crystal & case & theory & remark & defect charge transition energy (+2/0) above the valence band edge of orthorhombic HfO2 [eV] \\
\hline
vacant O site near the interface of orthorhombic-phase HfO2(100) on amorphous SiO2 & 2.1 Å into the amorphous SiO2 from interface 2, at a site bonded to 2 Si & TASK & one site in one model; not converged with the cell's size; the same calculation in HSE06 missed its lab check & 0.97 \\